Calculated properties

When the gas-phase dissociation WCl5(NMe3) → WCl4(NMe3) + Cl is calculated with B2GP-PLYP-D3(BJ)//ωB97X-D3(BJ) (remark: not checked against measurements), the bond dissociation energy at 0 K is 2.63 eV.

We ran PBE0-D3(BJ)//ωB97X-D3(BJ) on the gas-phase dissociation Pt(MeCp)HMe2 → PtHMe2 + MeCp (remark: not checked against measurements) and found that its bond dissociation energy at 0 K is 3.27 eV.

When the gas-phase dissociation V(OH)(OEt)3 → V(OEt)3 + OH is calculated with B2GP-PLYP-D3(BJ)//ωB97X-D3(BJ) (remark: not checked against measurements), the bond dissociation energy at 0 K is 4.16 eV.

When the gas-phase dissociation NiMe2(cod) → NiMe(cod) + CH3 (cod: 1,5-cyclooctadiene) is calculated with B2GP-PLYP-D3(BJ)//ωB97X-D3(BJ) (remark: not checked against measurements; spin-contaminated), the bond dissociation energy at 0 K is 2.41 eV.

When the gas-phase dissociation Ru(vtms)(CO)4 → Ru(vtms)(CO)3 + CO (vtms: vinyltrimethylsilane) is calculated with B2GP-PLYP-D3(BJ)//ωB97X-D3(BJ) (remark: not checked against measurements), the bond dissociation energy at 0 K is 1.36 eV.

We ran ωB97M-V//ωB97X-D3(BJ) on the gas-phase dissociation Sb(NEtMe)2(OH) → Sb(NEtMe)(OH) + NEtMe (remark: not checked against measurements) and found that its bond dissociation energy at 0 K is 2.41 eV.

We ran PBE0-D3(BJ)//ωB97X-D3(BJ) on the gas-phase dissociation NbF5(NHMe2) → NbF4(NHMe2) + F (remark: not checked against measurements) and found that its bond dissociation energy at 0 K is 5.30 eV.

When the gas-phase dissociation Cu(acac)(thf) → Cu(acac) + THF (acac: acetylacetonato, thf: tetrahydrofuran) is calculated with B2GP-PLYP-D3(BJ)//ωB97X-D3(BJ) (remark: not checked against measurements), the bond dissociation energy at 0 K is 0.95 eV.

We ran B2GP-PLYP-D3(BJ)//ωB97X-D3(BJ) on the gas-phase dissociation YCl3(PMe3) → YCl2(PMe3) + Cl (remark: not checked against measurements) and found that its bond dissociation energy at 0 K is 5.81 eV.

When the gas-phase dissociation YCl2(OSiMe3) → YCl(OSiMe3) + Cl is calculated with CCSD(T)//ωB97X-D3(BJ) (remark: not checked against measurements), the bond dissociation energy at 0 K is 5.30 eV.

We ran B2GP-PLYP-D3(BJ)//ωB97X-D3(BJ) on the gas-phase dissociation CoCp(CO)(SMe2) → Co(CO)(SMe2) + Cp (remark: not checked against measurements; the double hybrid and the other functionals disagree; a ground state's spin is unsure; spin-contaminated; an electronic state is unsure) and found that its bond dissociation energy at 0 K is 4.71 eV.

We ran PBE0-D3(BJ)//ωB97X-D3(BJ) on the gas-phase dissociation TeMe(OSiMe3) → Te(OSiMe3) + CH3 (remark: not checked against measurements) and found that its bond dissociation energy at 0 K is 2.22 eV.

When gas-phase WF2Cl4 fragmenting into WF2Cl3 and atomic chlorine is calculated with CCSD(T)//ωB97X-D3(BJ) (remark: not checked against measurements; some of this molecule's thresholds have a large triples correction), the bond dissociation energy at 0 K is 2.35 eV.

When the gas-phase dissociation CoCp(C4H6) → CoCp + 1,3-C4H6 (ligand: butadiene) is calculated with B2GP-PLYP-D3(BJ)//ωB97X-D3(BJ) (remark: not checked against measurements), the bond dissociation energy at 0 K is 3.35 eV.

When the gas-phase dissociation V(NtBu)F3 → V(NtBu)F2 + F is calculated with ωB97M-V//ωB97X-D3(BJ) (remark: not checked against measurements; the double hybrid and the other functionals disagree), the bond dissociation energy at 0 K is 4.89 eV.

We ran PBE0-D3(BJ)//ωB97X-D3(BJ) on the gas-phase dissociation CrO2(OH)(OiPr) → CrO2(OH) + OiPr (remark: not checked against measurements; the double hybrid and the other functionals disagree) and found that its bond dissociation energy at 0 K is 2.97 eV.

When the gas-phase dissociation TeMe(NHtBu) → TeMe + NHtBu is calculated with r2SCAN-D4//ωB97X-D3(BJ) (remark: not checked against measurements), the bond dissociation energy at 0 K is 1.84 eV.

We ran PBE0-D3(BJ)//ωB97X-D3(BJ) on the gas-phase dissociation Y(NHMe)3 → Y(NHMe)2 + NHMe (remark: not checked against measurements) and found that its bond dissociation energy at 0 K is 3.63 eV.

When the gas-phase dissociation Co(CF3)(CO)4 → Co(CO)4 + CF3 is calculated with ωB97M-V//ωB97X-D3(BJ) (remark: not checked against measurements; the double hybrid and the other functionals disagree), the bond dissociation energy at 0 K is 2.20 eV.

We ran B2GP-PLYP-D3(BJ)//ωB97X-D3(BJ) on the gas-phase dissociation Y(OH)(OEt)2 → Y(OEt)2 + OH (remark: not checked against measurements) and found that its bond dissociation energy at 0 K is 5.21 eV.

When the gas-phase dissociation MnCp(CO)(CNMe) → Mn(CO)(CNMe) + Cp (CNMe: methyl isocyanide) is calculated with r2SCAN-D4//ωB97X-D3(BJ) (remark: not checked against measurements; a ground state's spin is unsure), the bond dissociation energy at 0 K is 3.46 eV.

When the gas-phase dissociation Sn(hmds)(OH) → Sn(hmds) + OH (hmds: bis(trimethylsilyl)amido) is calculated with r2SCAN-D4//ωB97X-D3(BJ) (remark: not checked against measurements), the bond dissociation energy at 0 K is 3.95 eV.

We ran r2SCAN-D4//ωB97X-D3(BJ) on the gas-phase dissociation Y(NH2)(OEt)2 → Y(OEt)2 + NH2 (remark: not checked against measurements) and found that its bond dissociation energy at 0 K is 3.81 eV.

When the gas-phase dissociation Se(OH)(OtBu) → Se(OH) + OtBu is calculated with PBE0-D3(BJ)//ωB97X-D3(BJ) (remark: not checked against measurements), the bond dissociation energy at 0 K is 2.40 eV.

We ran CCSD(T)//ωB97X-D3(BJ) on the gas-phase dissociation ScEt2(OH) → ScEt2 + OH (remark: not checked against measurements) and found that its bond dissociation energy at 0 K is 5.87 eV.

When the gas-phase dissociation Ru(vtms)(CO)3 → Ru(CO)3 + SiMe3(vinyl) (vtms: vinyltrimethylsilane) is calculated with PBE0-D3(BJ)//ωB97X-D3(BJ) (remark: not checked against measurements), the bond dissociation energy at 0 K is 1.75 eV.

We ran B2GP-PLYP-D3(BJ)//ωB97X-D3(BJ) on the gas-phase dissociation Cu(OH)(iPr-amd) → Cu(iPr-amd) + OH (iPr-amd: N,N'-diisopropylacetamidinato) (remark: not checked against measurements) and found that its bond dissociation energy at 0 K is 2.61 eV.

When the gas-phase dissociation LaCl2(NHtBu) → LaCl(NHtBu) + Cl is calculated with r2SCAN-D4//ωB97X-D3(BJ) (remark: not checked against measurements), the bond dissociation energy at 0 K is 5.28 eV.

When the gas-phase dissociation NbO(OH)(OiPr)2 → NbO(OiPr)2 + OH is calculated with PBE0-D3(BJ)//ωB97X-D3(BJ) (remark: not checked against measurements), the bond dissociation energy at 0 K is 5.01 eV.

We ran CCSD(T)//ωB97X-D3(BJ) on the gas-phase dissociation AsMe2Ph → AsMePh + CH3 (remark: not checked against measurements) and found that its bond dissociation energy at 0 K is 2.66 eV.

We ran CCSD(T)//ωB97X-D3(BJ) on the gas-phase dissociation BCpMe2 → BMe2 + Cp (remark: not checked against measurements) and found that its bond dissociation energy at 0 K is 3.71 eV.

We ran ωB97M-V//ωB97X-D3(BJ) on the gas-phase dissociation MgCp(NHtBu) → MgCp + NHtBu (remark: not checked against measurements) and found that its bond dissociation energy at 0 K is 3.40 eV.